Relaxed structures from a DFT study of interstitial H near the interface of Si3N4 on the polar faces of GaN

They can include metastable forms and reference structures, such as a clean host or a free molecule. Learned potentials proposed many of the starting structures, and made any amorphous part.

A periodic cell (Ga150H43N292Si100, charge +2, net moment 1 μB), relaxed in HSE06:
585
Lattice="11.0371 11.4701 0 -11.9201 11.4701 0 -0.2932 -0.2245 23.9293" pbc="T T T"
H -4.24 10.312 0.025
H 7.243 10.304 0.03
N 9.717 12.693 0.449
N 0.027 6.622 0.54
N -1.762 12.699 0.454
N -0.419 18.101 0.543
N -2.298 4.395 0.685
N -2.74 15.874 0.688
N 0.76 3.558 0.836
N 2.165 8.856 0.844
N -0.939 9.635 0.792
N -7.174 11.082 0.781
N 4.302 11.086 0.786
N -4.927 13.434 0.818
N 6.55 13.432 0.825
N -8.082 14.178 0.84
N 3.397 14.181 0.849
N 0.315 15.037 0.848
N -5.791 16.448 0.761
N 5.689 16.447 0.762
N 1.723 20.325 0.838
N -1.384 21.104 0.793
N 3.055 5.773 0.883
N -3.173 7.355 0.927
N -6.215 8.075 0.898
N 5.263 8.077 0.904
N -10.235 11.898 0.861
N 1.244 11.903 0.872
N 2.611 17.243 0.888
N -3.617 18.827 0.932
N -4.062 10.402 1.012
N 7.415 10.401 1.018
Ga -1.344 7.838 1.347
Ga -2.25 10.969 1.321
Ga 9.23 10.967 1.323
Ga -3.185 13.971 1.26
Ga 8.298 13.964 1.255
Ga 0.403 1.675 1.363
Ga -0.528 4.869 1.412
Ga 4.752 6.259 1.416
Ga 1.78 7.026 1.365
Ga 0.84 10.181 1.4
Ga -0.04 13.15 1.37
Ga -6.231 14.642 1.409
Ga 5.249 14.642 1.416
Ga -0.976 16.348 1.42
Ga 4.31 17.731 1.414
Ga 1.335 18.499 1.366
Ga -1.79 19.311 1.357
Ga 0.398 21.649 1.395
Ga 2.582 4.079 1.463
Ga -3.631 5.56 1.453
Ga -7.564 9.334 1.496
Ga 3.916 9.334 1.502
Ga -5.392 11.74 1.453
Ga 6.086 11.737 1.458
Ga -8.545 12.367 1.456
Ga 2.934 12.369 1.465
Ga 2.138 15.551 1.473
Ga -4.079 17.032 1.458
Ga -4.48 8.614 1.558
Ga 6.997 8.611 1.565
N 0.355 1.742 3.34
N -0.509 4.834 3.334
N -1.37 7.848 3.31
N -2.259 10.94 3.3
N 9.22 10.938 3.303
N -0.087 13.214 3.349
N -3.123 13.979 3.275
N 8.358 13.975 3.273
N -0.955 16.307 3.342
N -1.815 19.318 3.319
N 2.57 4.001 3.407
N -3.602 5.552 3.375
N 4.817 6.318 3.388
N 1.692 7.091 3.353
N -7.571 9.366 3.414
N 3.912 9.366 3.422
N 0.816 10.126 3.375
N -5.387 11.668 3.405
N 6.091 11.666 3.413
N -8.444 12.419 3.406
N 3.036 12.419 3.419
N -6.266 14.734 3.37
N 5.212 14.734 3.379
N 2.129 15.471 3.417
N -4.046 17.022 3.381
N 4.374 17.79 3.386
N 1.247 18.562 3.354
N 0.372 21.593 3.369
N -4.475 8.616 3.462
N 7.003 8.613 3.47
Ga 0.804 3.51 3.993
Ga -2.263 4.271 3.972
Ga 3.025 5.806 3.975
Ga -0.05 6.602 4.011
Ga -3.125 7.34 4.007
Ga 2.123 8.86 4.02
Ga -0.95 9.648 3.972
Ga -4.023 10.43 4.004
Ga 7.459 10.426 4.007
Ga -10.236 11.922 3.982
Ga 1.241 11.924 3.988
Ga -1.832 12.709 3.991
Ga 9.653 12.706 3.99
Ga -4.909 13.469 3.955
Ga 6.575 13.469 3.952
Ga -8.018 14.205 4.025
Ga 3.46 14.206 4.032
Ga 0.358 14.985 3.996
Ga -2.711 15.742 3.983
Ga -5.817 16.501 4.02
Ga 5.663 16.507 4.014
Ga 2.581 17.282 3.973
Ga -0.495 18.075 4.019
Ga -3.569 18.805 4.019
Ga 1.68 20.333 4.021
Ga -1.389 21.118 3.979
Ga -6.248 8.089 4.052
Ga 5.232 8.082 4.06
Ga -7.135 11.16 4.055
Ga 4.345 11.157 4.063
N -2.255 4.282 5.925
N 3.026 5.808 5.945
N -3.13 7.355 5.949
N -0.95 9.653 5.934
N -4.911 13.462 5.929
N 6.573 13.464 5.932
N -2.704 15.75 5.937
N 2.579 17.281 5.944
N -1.39 21.12 5.942
N -1.38 1.223 5.956
N 0.814 3.514 5.951
N -5.36 5.046 5.96
N -0.061 6.588 5.96
N -6.25 8.106 5.987
N 5.232 8.097 5.998
N -9.347 8.878 5.972
N 2.135 8.877 5.972
N -4.021 10.42 5.958
N 7.459 10.415 5.962
N -7.133 11.165 5.998
N 4.347 11.162 6.017
N -10.229 11.93 5.959
N 1.252 11.933 5.977
N -1.828 12.698 5.957
N -8.015 14.217 5.977
N 3.464 14.215 5.996
N 0.367 14.989 5.956
N -5.802 16.506 5.963
N -0.506 18.057 5.968
N -3.576 18.819 5.964
Ga -3.582 5.565 6.541
Ga 0.388 1.735 6.615
Ga -2.701 2.5 6.568
Ga 2.582 4.027 6.593
Ga -0.489 4.794 6.581
Ga -6.698 6.315 6.582
Ga 4.787 6.298 6.596
Ga 1.717 7.084 6.587
Ga -1.371 7.882 6.591
Ga -4.472 8.632 6.566
Ga 7.008 8.628 6.58
Ga -7.584 9.38 6.605
Ga 3.898 9.365 6.606
Ga 0.808 10.146 6.602
Ga -10.667 10.156 6.616
Ga -2.262 10.915 6.605
Ga 9.22 10.913 6.609
Ga -5.359 11.685 6.591
Ga 6.132 11.684 6.584
Ga -8.472 12.441 6.615
Ga 3.011 12.436 6.621
Ga -0.068 13.212 6.607
Ga -3.159 13.969 6.581
Ga -6.245 14.717 6.587
Ga 5.244 14.727 6.572
Ga 2.132 15.506 6.585
Ga -0.943 16.266 6.59
Ga -4.035 17.028 6.564
Ga 1.271 18.562 6.591
Ga -1.816 19.352 6.601
N -2.698 2.509 8.523
N -0.472 4.801 8.536
N -3.578 5.584 8.479
N -6.7 6.314 8.532
N 4.793 6.291 8.547
N 1.726 7.096 8.534
N -1.361 7.913 8.544
N -4.478 8.637 8.514
N 7 8.64 8.532
N -7.588 9.371 8.547
N -3.161 13.977 8.538
N -6.249 14.714 8.541
N 5.243 14.734 8.538
N -0.925 16.267 8.548
N -4.037 17.045 8.504
N 1.277 18.564 8.54
N 0.399 1.733 8.591
N 2.584 4.027 8.555
N 3.899 9.354 8.556
N 0.815 10.141 8.581
N -10.66 10.154 8.591
N -2.259 10.916 8.572
N 9.215 10.913 8.577
N -5.368 11.673 8.556
N 6.126 11.678 8.557
N -8.471 12.446 8.572
N 3.018 12.436 8.628
N -0.06 13.214 8.589
N 2.137 15.501 8.558
N -1.81 19.38 8.554
Ga -2.257 4.316 9.103
Ga -5.335 5.073 9.101
Ga -0.045 6.61 9.129
Ga -3.135 7.373 9.105
Ga -6.244 8.108 9.127
Ga 5.244 8.073 9.14
Ga 4.369 11.116 9.137
Ga 6.582 13.468 9.149
Ga -2.716 15.779 9.126
Ga -0.495 18.08 9.136
Ga -3.583 18.831 9.123
Ga -1.376 1.232 9.179
Ga 0.844 3.519 9.231
Ga 3.019 5.803 9.197
Ga -9.342 8.869 9.216
Ga 2.136 8.86 9.216
Ga -4.034 10.407 9.18
Ga 7.452 10.405 9.198
Ga -7.156 11.155 9.166
Ga 1.221 11.906 9.214
Ga -1.844 12.707 9.188
Ga -4.927 13.456 9.182
Ga -8.018 14.228 9.208
Ga 3.475 14.26 9.153
Ga 0.39 14.996 9.235
Ga -5.787 16.489 9.155
Ga 2.572 17.285 9.195
Ga -0.936 9.68 9.279
Ga -10.205 11.918 9.276
Ga -1.368 21.153 9.277
N -2.26 4.359 11.031
N -5.321 5.078 11.042
N -3.119 7.404 11.025
N -3.576 18.862 11.041
N -1.399 1.239 11.124
N 3.012 5.812 11.147
N -0.049 6.651 11.052
N 5.252 8.045 11.081
N -6.232 8.083 11.069
N -7.194 11.109 11.104
N 4.333 11.076 11.136
N -1.852 12.724 11.133
N 6.584 13.478 11.113
N -2.717 15.819 11.053
N -5.77 16.457 11.109
N -0.497 18.111 11.059
N 0.84 3.531 11.233
N -9.329 8.835 11.179
N 2.15 8.846 11.181
N -4.042 10.405 11.152
N 7.413 10.423 11.193
N 1.258 11.892 11.239
N -4.921 13.437 11.152
N -8.017 14.235 11.166
N 3.493 14.234 11.186
N 0.402 15.003 11.246
N 2.569 17.261 11.158
N -0.916 9.754 11.326
N -10.192 11.898 11.262
N -1.366 21.216 11.317
Ga 3.041 12.415 11.415
Ga -0.493 4.879 11.634
Ga 5.293 14.79 11.635
Ga -2.657 2.581 11.668
Ga -3.572 5.652 11.674
Ga 4.807 6.242 11.711
Ga -6.68 6.304 11.681
Ga -1.378 7.905 11.734
Ga -4.473 8.601 11.695
Ga 6.998 8.593 11.714
Ga -7.549 9.312 11.744
Ga -5.438 11.635 11.711
Ga 6.066 11.705 11.738
Ga -3.15 14.045 11.693
Ga -0.962 16.349 11.65
Ga -4.046 17.103 11.718
Ga -1.828 19.372 11.732
Ga 0.369 1.714 11.844
Ga 1.681 7.054 11.817
Ga 3.931 9.247 11.752
Ga -0.102 13.198 11.843
Ga -6.247 14.69 11.772
Ga 1.232 18.531 11.815
Ga 2.617 4.056 11.92
Ga -2.352 11.01 11.862
Ga 9.138 11.002 11.851
Ga -8.42 12.444 11.852
Ga 2.167 15.521 11.926
Ga -10.549 10.108 12.005
Ga 0.925 10.092 12.02
H 0.216 1.503 13.387
H -8.138 12.593 13.444
H -0.189 12.965 13.384
N -2.418 2.944 13.517
N -5.813 11.463 13.543
N -2.975 14.425 13.548
N -0.645 5.213 13.569
N -3.392 5.734 13.613
N 5.027 6.084 13.608
N -6.556 6.202 13.594
N -1.494 7.796 13.63
N -4.491 8.268 13.585
N 6.972 8.276 13.6
N 5.691 11.929 13.594
N -1.134 16.675 13.581
N -3.836 17.256 13.637
N -1.922 19.293 13.628
N 1.401 7.148 13.741
N -7.429 8.742 13.748
N 4.062 8.668 13.744
N 5.452 15.051 13.652
H 6.294 15.651 13.697
N 0.971 18.57 13.745
N 2.976 4.272 13.794
N 2.6 15.586 13.848
N -2.901 11.467 13.929
N -6.332 14.589 13.864
H 0.022 4.546 13.991
N -9.938 9.789 13.956
N 1.577 9.83 13.98
N 8.544 11.493 13.999
H -0.476 16.005 14.001
Si -2.259 4.571 14.055
H -7.256 9.685 14.125
H -5.36 14.829 14.086
Si -2.773 16.048 14.079
Si -3.086 7.394 14.151
Si 5.501 7.586 14.203
Si -6.004 7.683 14.19
H 4.266 9.571 14.183
Si -3.52 18.899 14.15
Si -0.213 6.839 14.27
Si 4.162 16.199 14.329
Si -0.666 18.306 14.262
Si 5.676 13.465 14.416
Si -7.346 16.097 14.361
H 0.494 2.649 14.461
Si 2.387 8.335 14.498
H 9.254 10.942 14.531
H -2.173 10.961 14.475
H -0.001 14.112 14.454
Si 1.94 19.802 14.481
Si -4.524 11.17 14.62
Si -6.329 12.79 14.569
Si 6.897 11.375 14.726
Si -3.101 13.186 14.704
Si 8.577 13.209 14.711
N 0.593 3.417 15.126
N 0.088 14.873 15.129
H 4.089 11.531 15.197
H 4.461 13.562 15.222
Si 2.21 3.907 15.263
Si -10.586 10.574 15.258
Si 0.858 10.552 15.288
N -4.671 12.833 15.278
Si 1.687 15.395 15.287
N 7.009 13.045 15.402
N -10.369 12.247 15.512
N 0.993 12.242 15.538
N -2.211 4.317 15.717
N -0.843 10.578 15.712
N -2.72 15.79 15.743
N -1.242 22.116 15.697
N -8.534 14.188 15.837
N -3.46 19.38 15.849
N -1.269 1.846 15.934
N -5.788 7.636 15.898
N 5.688 7.656 15.912
N -3.017 7.82 15.86
N -4.884 10.155 15.923
N 6.44 10.233 15.894
N -7.253 11.907 15.898
N -1.843 13.295 15.907
N -0.378 6.784 16.019
N 2.755 14.156 16.016
N -0.847 18.252 16.01
N 4.255 16.21 16.065
N -7.207 16.275 16.095
Si -0.795 3.475 16.171
N -8.671 8.017 16.168
N 2.823 8.057 16.18
N 3.862 11.569 16.188
Si -1.321 14.918 16.171
Si -0.036 0.787 16.321
H -2.415 5.079 16.349
Si -0.627 12.214 16.299
Si -8.876 12.626 16.279
N 1.967 5.251 16.399
Si -4.439 8.568 16.444
Si 7.013 8.635 16.412
Si 2.414 12.518 16.436
H -2.88 16.57 16.366
N 1.503 16.724 16.397
Si -1.678 7.554 16.906
Si -7.101 7.915 16.899
Si 4.378 7.862 16.943
N -10.191 9.993 16.891
N 1.279 10.001 16.931
Si -6.2 10.847 16.92
Si -2.133 19.057 16.898
Si -7.373 14.777 16.983
Si 4.108 14.751 16.99
Si 5.178 10.742 17.078
H 5.941 13.418 17.083
H -5.497 13.487 17.069
Si 3.45 5.344 17.218
Si 0.513 5.749 17.162
Si 3.007 16.839 17.195
Si 0.028 17.219 17.156
Si -0.376 10.152 17.337
Si -0.8 21.644 17.31
N -7.233 9.557 17.523
N -0.376 4.211 17.62
Si -8.966 9.145 17.602
Si 2.504 9.117 17.64
N -0.85 15.665 17.609
N 4.266 9.42 17.711
N 5.181 13.697 17.707
N -6.224 13.791 17.72
H -4.661 6.023 17.84
H -5.117 17.505 17.83
N -9.316 12.795 17.923
N -1.623 20.369 17.947
N -0.114 0.286 18.03
N -1.197 8.877 17.965
N -0.62 11.748 18.021
N 1.971 12.84 18.022
N -2.074 6.396 18.091
N 4.062 6.636 18.119
N 7.078 8.784 18.132
N -2.529 17.889 18.077
N 3.642 18.129 18.085
N 3.502 3.956 18.201
N -4.399 8.743 18.155
N 6.373 11.543 18.208
N -5.078 11.564 18.178
N 3.045 15.425 18.17
H -9.848 12.046 18.337
H 1.216 12.241 18.343
N 0.609 6.733 18.597
N 0.152 18.205 18.583
H -3.197 13.603 18.713
H 8.327 13.592 18.652
Si -3.546 5.963 18.8
Si -4 17.444 18.787
Si -4.122 10.334 18.887
Si 7.374 10.343 18.905
Si -9.239 14.161 18.946
Si -1.402 3.871 19.049
Si 2.199 14.207 18.999
N -1.806 2.189 19.11
N -2.272 13.662 19.126
Si -1.865 15.346 19.055
Si -6.022 12.724 19.16
Si 5.44 12.702 19.189
N -3.12 4.395 19.334
N -9.369 8.825 19.332
N -3.569 15.882 19.333
Si -1.097 0.668 19.434
Si -0.907 6.489 19.379
N 2.08 8.82 19.366
Si -1.366 17.975 19.371
N -2.518 10.647 19.519
N 8.98 10.664 19.506
Si -1.582 12.131 19.453
Si -1.813 20.754 19.647
Si -4.979 8.095 19.722
Si 6.487 8.107 19.706
Si -1.389 9.268 19.665
Si 4.274 6.24 19.844
Si 3.835 17.728 19.826
Si 1.154 18.719 19.935
N 1.311 3.003 19.972
Si 1.597 7.239 19.965
N -6.94 11.373 19.958
N 4.508 11.373 19.962
N 0.845 14.503 20.014
N -0.542 4.955 20.08
N -8.086 13.727 20.117
N 3.38 13.737 20.115
N -0.999 16.441 20.074
N -3.985 6.827 20.248
N -6.493 16.344 20.181
N 4.973 16.339 20.157
N -4.427 18.318 20.23
N 2.56 5.831 20.284
N -1.588 7.739 20.328
N -6.59 7.896 20.264
N 4.89 7.889 20.287
N -4.847 9.722 20.322
N 6.632 9.724 20.324
N 2.116 17.308 20.253
N -2.035 19.23 20.317
Si -4.362 4.018 20.437
N -5.512 13.926 20.366
N 5.954 13.925 20.357
Si -4.81 15.497 20.439
N -9.778 11.768 20.506
N 1.674 11.773 20.539
Si 1.131 4.63 20.62
N -0.048 9.873 20.609
Si -9.758 10.043 20.579
Si 1.697 10.043 20.601
Si 0.664 16.13 20.636
N -0.466 21.338 20.595
Si -6.697 9.718 20.807
Si 4.765 9.7 20.816
Si -8.143 12.171 20.808
Si 3.309 12.177 20.816
Si -7.017 14.803 20.765
Si 4.457 14.808 20.769
N -0.485 0.914 21.147
Si 1.136 1.578 21.061
H -0.407 10.683 21.125
Si 0.671 13.054 21.091
H -0.821 22.151 21.113
N -0.946 12.389 21.157
Si -2.793 7.338 21.477
H 0.145 8.198 21.512
Si -3.24 18.823 21.467
N 0.25 18.813 21.541
H -0.291 19.676 21.489
N 0.69 7.339 21.561
N -8.338 9.867 21.67
N 3.127 9.872 21.683
Si -4.219 10.065 21.921
Si 7.253 10.066 21.924
N -4.12 4.276 22.171
N -3.556 11.725 22.166
N 7.925 11.723 22.159
N -4.558 15.76 22.173
N 0.769 4.807 22.326
N -3.284 8.712 22.321
N 8.189 8.717 22.326
N 0.319 16.295 22.337
N -1.939 5.997 22.364
N -5.95 10.122 22.405
N 5.52 10.127 22.403
N -7.402 15.08 22.416
N 4.074 15.083 22.418
N -2.383 17.484 22.36
Si -1.674 1.235 22.514
N 1.677 2.283 22.543
N -1.361 3.009 22.526
H -5.991 6.094 22.549
H -4.362 12.262 22.501
H 7.127 12.265 22.505
N -7.846 12.388 22.48
N 3.627 12.396 22.482
Si -2.126 12.714 22.527
N -1.803 14.491 22.533
H 5.48 6.101 22.557
N 1.227 13.763 22.562
Si -0.173 6.21 22.65
Si -0.622 17.7 22.652
Si -2.511 4.371 22.84
Si -2.956 15.855 22.843
Si -6.138 16.177 22.939
Si 5.344 16.173 22.944
Si 0.377 3.33 23.046
Si -7.424 10.81 22.963
Si 4.048 10.815 22.967
Si -8.493 13.857 23.05
Si 2.981 13.862 23.061
Si -0.072 14.816 23.059
H -1.295 9.397 23.703
H 1.487 20.104 23.748
H -1.745 20.862 23.704
H -3.517 7.294 23.848
H -6.469 7.909 23.81
H 5.01 7.909 23.816
H 1.93 8.637 23.754
H -3.959 18.765 23.853
